DFT results

[r²SCAN+SOC] Ba2Zn2Al (C2/m): volume = 30.3 Å³ per atom
[TM] HfNiZn2 (F-43m): formation energy = -0.30 eV per atom
[r2SCAN meta-GGA] Sc3Pb (P6_3/mmc): elastic constant C33 = 111.9 GPa, elastic constant C44 = 44.75 GPa, Poisson's ratio (Hill average) = 0.295, longitudinal speed of sound in a polycrystal = 4.253 km/s, transverse speed of sound in a polycrystal = 2.295 km/s, elastic Debye temperature = 266.1 K
[r2SCAN meta-GGA] TiWCu2Ge4 (P4mm): density of states within about 0.2 eV of the Fermi level = 0.290 states/eV per atom